First-principles data

When a Sn dopant on a Zr site in OZr3 [R-3c, no. 167] (substitution level 1/24) is calculated with PET-OMat-S (machine-learned potential), the substitution energy is 0.51 eV. We ran LDA on a (010)-oriented surface of ordered Mg0.5Cd0.5Te [C2/m, no. 12] (film thickness 6.3 Å) and found that its specific surface energy is 0.73 J m⁻². When the (10-10) surface of VMoSi [P-62m] (23.0 Å film) is calculated with BEEF-vdW, the density of electronic states g(E) within roughly 0.2 eV on either side of the Fermi level is 0.630 states/eV per atom. When a (100)-oriented surface of CuGaPt4 [C2/m, no. 12] (film thickness 16.5 Å) is calculated with r2SCAN, the mean nearest-neighbour (NN) spacing is 2.604 angstrom, the slab thickness between the outermost nuclei is 14.42 angstrom and the smallest interatomic separation is 2.565 angstrom. When a (10-10)-oriented surface of yttrium selenide fluoride (YSeF) [P63/mmc, no. 194] (film thickness 10.5 Å) is calculated with HSE06, the calculated direct band gap is 2.936 eV. We ran HSE06 on a neutral Li interstitial in SrBiO3 [R3] (30-atom cell) and found that its calculated energy separation between the highest filled and lowest empty states is 1.271 eV, its net spin magnetization integrated over the cell is 1 Bohr magnetons and its largest on-site spin moment is 0.175 Bohr magnetons. We ran PBEsol on a neutral missing Sb atom (site 2 of 2) in AsGa6P3Sb2 [P3m1, no. 156] (36-atom supercell, referenced to the pure elements) (remark: doubtful) and found that its E_form is 1.74 eV. When a Sn dopant on a W site in D019 Co3W (substitution level 1/6) is calculated with r2SCAN, the density of electronic states g(E) within roughly 0.4 eV on either side of the Fermi level is 0.662 states/eV per atom and the spin polarization near EF is -17.97 %.